Computed values

At the r²SCAN level, the (41-53) twin boundary in WC-type TaN (remark: a lower structure may exist) shows a shortest N–N interatomic distance of 2.58 Å, a minimum N-Ta distance of 1.96 Å and a shortest Ta–Ta interatomic distance of 2.74 Å.